an O vacancy near the interface of amorphous Al2O3 on monolayer MoS2, 5.2 Å into the amorphous Al2O3 from interface 1, at a site bonded to 3 Al / HSE06+D3(BJ) (remark: one site in one model; one charge is only metastable; not converged with the cell's size; a lower structure may be missing; this method missed its lab check; includes rebonding) / total mass-weighted displacement, +2/0 6.7 amu^½ Å
the gas-phase protolysis PtF6 + (CH3)2NNH2 → Pt(CH3N(CH3)NH)F5 + HF / transition-state theory with Eckart tunneling on PW6B95-D3(BJ)//ωB97X-D3(BJ) (remark: the same calculation in ωB97M-V missed its lab check on rates; in ωB97M-V at 300 °C it's limited by collisions, so only an upper bound; one step's saddle wasn't found in DFT; needs a change of spin, so may be far slower; overstated, as the saddle lies below the reactants; a path in another spin may be far faster; strong spin-orbit coupling is left out) / log10(k_∞/cm³ molecule⁻¹ s⁻¹) at 100 °C on the singlet surface -9.5 / log10(k_∞/cm³ molecule⁻¹ s⁻¹) at 200 °C on the singlet surface -9.5 / log10(k_∞/cm³ molecule⁻¹ s⁻¹) at 300 °C on the singlet surface -9.4 / log10(k_∞/cm³ molecule⁻¹ s⁻¹) at 400 °C on the singlet surface -9.4
rutile SnO2(110) hydroxylated to 4.7 terminal OH and 4.7 bridging OH per nm², surface O atom (bonded to Sn, and to W of the adsorbate; 0.1 Å above the adsorbate-free surface's top heavy atom) beside the adsorbed product of the step O-H* + WF6 → O-WF5* + HF, 0.78 nm⁻² coverage / PBEsol ΔSCF on r2SCAN+rVV10 geometries (remark: its lab check passed, but had no case like this; the product may have lower forms) / O 1s core-level binding energy (CLBE, from the surface's pre-adsorption vacuum level, aligned to one measured peak) 536.81 eV / O 1s relative binding energy (substrate line set to zero) 0.87 eV
hexagonal 2H-WS2 (P63/mmc) with S sites 2.08% occupied by Cl (7.7×10²⁰ dopants/cm³), bulk vdW solid, neutral dopant array, undoped-host lattice parameters from r2SCAN+rVV10, site point group 3m, SOC off / r2SCAN on r2SCAN+rVV10 geometries (remark: not checked against measurements; another form is close in energy, and other methods may prefer it; the band is ill-defined at some k-points) / v_doped/v_undoped (band velocity at the Fermi surface, supercell folding corrected) 0.98 / retained spectral weight (unfolded band, Fermi surface) 85 % / Cl character of the band at the Fermi surface 1.4 % / contribution of the replaced host atom to the band at the Fermi surface before doping 0.5 %
F⁻ attack cleaving the Si-O bond of Si(C2H5)(CH3)2-OSiH3, a cluster model of a silylated oxide or low-k film, in water, 3 extra explicit H2O, [etchant] = 1 M, direct, adduct-free alternative to the lowest pathway found / ωB97M-V/C-PCM//B3LYP-D4 (remark: this method missed its lab check) / ΔG‡ at 25 °C (maximum rise in G from the reactants or any prior minimum) 104.5 kJ mol⁻¹
AlH(CH3)Cl(a) → AlHCl(a) + CH3(a) at the Al-terminated NiAl(100) surface / RPBE//rev-vdW-DF2 / activation energy from the adsorbed reactant 0.48 eV / transition-state level on the energy profile, with the gas-phase reactant as zero -1.38 eV
Ru(CH3C(O)CHC(CH2)O)(acac)2 adsorbed on Al/Ru-terminated RuAl(110), acac: acetylacetonate / rev-vdW-DF2 (remark: this method missed its lab check) / ΔE_form (ref. Ru(s), CH4(g), H2O(g), H2(g)) 13.22 eV
BN (F-43m, No. 216), H interstitial at the perfect screw (0°) dislocation, Burgers vector 1/2⟨110⟩, line along ⟨110⟩, lowest-energy core found, one defect per 10.2 Å of dislocation line / HSE06 on r2SCAN geometries (remark: the same calculation in r2SCAN missed its lab check in Si) / dislocation binding energy of the defect with charge +1, positive if attractive 2.93 eV / dislocation binding energy of the defect with charge 0, positive if attractive 3.89 eV / dislocation binding energy of the defect with charge -1, positive if attractive 4.52 eV
Si, Au–Bi defect pair (Au_Si–Bi_Si), charge +1, spin 3/2, about C3v symmetry, nucleus: Si with 4 Si at 2.35 to 2.36 Å, 5.92 Å from the atom with the most spin, mean of 6 alike / r2SCAN on HSE06 geometries (remark: the ground state is unsure; the isotropic part lacks core polarization) / A_iso(²⁹Si) -6.86 MHz / axial component b of the ²⁹Si hyperfine tensor (A∥ = a + 2b) -1.49 MHz
cubic ZnS (F-43m) doped with Br on 3.12% of the S sites (8.0×10²⁰ cm⁻³), regularly spaced neutral dopants, constrained to the pristine r2SCAN cell, no SO coupling / r²SCAN (remark: the same calculation in HSE06 missed its lab check; the Fermi level is uncertain; the sampled k-points may miss some valleys) / E_F − E_V 3.695 eV / upward shift of the absorption onset energy 1.096 eV
gas-phase dissociation YCp2(SH) → YCp(SH) + Cp / r2SCAN-D4//ωB97X-D3(BJ) (remark: not checked against measurements) / bond dissociation energy (BDE) at 0 K 4.48 eV
Ni3Si (Pm-3m), Na on Ni's site, rich limits set by the pure elements or spontaneous vacancies, ignoring other compounds / optB86b-vdW on r2SCAN geometries (remark: not checked against measurements) / solution energy of Na under Ni-rich conditions, relative to bulk Na 2.88 eV / solution energy of Na under Si-rich conditions, relative to bulk Na 2.28 eV
amorphous 5:1:6 indium-gallium-zinc oxide, O atom (bonded to 3 In and 1 Zn; 3.66 Å from the defect) at an O vacancy (charge 0; the missing O was bonded to 1 In, 1 Ga and 2 Zn; nearest metals Ga at 1.4 Å, Zn at 1.6 Å, Zn at 1.7 Å, In at 2.7 Å and Zn at 3.3 Å) / r²SCAN (remark: such values missed their lab check; a learned potential made the glass) / ¹⁷O NMR quadrupolar coupling parameter C_Q -1.94 MHz / quadrupole asymmetry parameter η 0.56
one V atom on a free-standing 1H-MoS2 monolayer with an S tetravacancy, two adjacent sites vacant in both the top and bottom faces / HSE06+rVV10 on r2SCAN+rVV10 geometries (remark: the same calculation in r2SCAN+rVV10 missed its lab check; at its deepest site the atom has taken the place of one S, which it pushed off) / adsorption energy at the most stable site, relative to the isolated atom (positive = bound) 4.23 eV / energy relative to an adatom on the pristine sheet at its deepest site -2.22 eV
MoO2Br2* → MoO2Br* + Br* step on Si-terminated t-MoSi2(112) at a N(CH3)2 precoverage of 4.0 nm⁻², slab area 1.24 × 10⁻¹⁴ cm² per cell / r2SCAN+rVV10//rev-vdW-DF2 (remark: the same calculation in rev-vdW-DF2 missed its lab check on clean surfaces' barriers; the saddle has no imaginary mode on a rigid slab; the surface itself rearranges) / transition-state energy relative to that on the clean surface, both referenced to the gas phase 0.57 eV
Nb3B4 (Immm) / TASK (remark: not checked against measurements) / ballistic conductance per unit area across the (111) plane 0.725 ×10¹⁵ S/m² / orientation-averaged ballistic conductance per unit area 0.710 ×10¹⁵ S/m²
SiH3CH3 on the Si-terminated (110) surface of Mo3Si precovered with 17.7 F/nm², slab area 1.35 × 10⁻¹⁴ cm² per cell / RPBE//rev-vdW-DF2 (remark: the same calculation in rev-vdW-DF2 missed its lab check on clean surfaces; the surface itself rearranges) / surface binding energy of the adsorbate, E_b (negative if bound) 0.12 eV
silicon-rich hydrogenated amorphous silicon nitride (SiN:H) with 13% H (modelled as Si52N56H16), reaction Si-N + HCl → Si-Cl + H-N of one molecule with one Si-N bond, at one 1.76 Å bond picked for a low transition state, with the attacked Si bonded to 3 N and 1 Si, and the leaving N to 3 Si at angles of 106° and 117° to the bond / r2SCAN on r2SCAN+rVV10 geometries (remark: the same calculation in r2SCAN+rVV10 missed its lab check on reaction energies; the glass is a bond-switching model; the attacked bond doesn't fully break) / reaction energy ΔE referenced to the isolated molecule and the bare glass, negative if favorable -0.05 eV
a shorted capacitor of tetragonal (P4mm) PbZr0.5Ti0.5O3 (001) between Ni-ended NiAl(001) electrodes, 17 cation planes thick, ending in PbO, ordered alloy, CsCl-type NiAl strained to fit the film, abrupt single-domain model / r2SCAN+rVV10 (remark: not checked against measurements) / mid-film out-of-plane polarization as a fraction of the bulk value 94 %
interstitial O in amorphous In-Ga-Zn oxide (In:Ga:Zn = 5:1:3), mean over sites / HSE06 (relaxed in HSE06) (remark: a learned potential made the glass; not checked against measurements; it may sooner change its charge at most sites; a lower hop is often missed) / lowest single-hop barrier (charge -2, the spare oxide ion moves on) 0.98 eV / lowest single-hop barrier (charge 0, the O-O bond passes to another pair of O) 1.44 eV
the reaction SiH3N(CH3)2* → N(CH3)2* + SiH3* on Si-terminated CoSi2(111) precovered with 3.4 acac per nm², 1.49 nm² cell, acac: acetylacetonate / r2SCAN+rVV10//rev-vdW-DF2 (remark: the same calculation in rev-vdW-DF2 missed its lab check on clean surfaces' barriers; the layer has a lower arrangement that the search missed; the surface itself rearranges; counts from the reactant's rearranged layer; the top may be too high, as its layer is in a higher form than the reactant's) / transition-state level on the energy profile, with the gas-phase reactant as zero 1.26 eV
V_As–F complex near the Al2O3/cation-terminated In0.5Ga0.5As(001) interface, interface 1 (cation-terminated upper (001) face of In0.5Ga0.5As under Al2O3), 7.9 Å into In0.5Ga0.5As / TASK (remark: one site in one model; a metastable level in HSE06; the same calculation in HSE06 missed its lab check) / E_t − E_v (+2/+1), In0.5Ga0.5As 0.51 eV
hydrolysis of the Si–O bond in the SiO2 cluster model Si(OSiH3)F2-OSiH3 by H2O in aqueous solution, no added explicit waters, c(etchant) = 1 mol dm⁻³, adduct-free direct pathway / PBE0-D3(BJ)/SMD//B3LYP-D4 (remark: this method missed its lab check; the change with temperature is unreliable) / log10 of the per-bond transition state theory rate in s⁻¹ at 80 °C in pure H2O -6.3 / log10 of the per-bond transition state theory rate in s⁻¹ at 160 °C in pure H2O -3.7
InSb, Ba at the In position / HSE06 / nearest-neighbor Ba-Sb distance (charge state +1) 3.23 angstrom / magnitude of the Ba displacement from its lattice site for defect charge +1 1.52 angstrom